Computed values

DFT-r2SCAN predicts that O at the Σ11 (113)[1-10] symmetric tilt grain boundary in fcc Cu (interstitial, 4.72 solute atoms per nm²) has a shortest O-Cu contact of 1.97 angstrom, a net atomic charge of the O solute from Bader analysis of -1.13 e and an increase in normal expansion over the pure, solute-free grain boundary of 0.24 angstrom.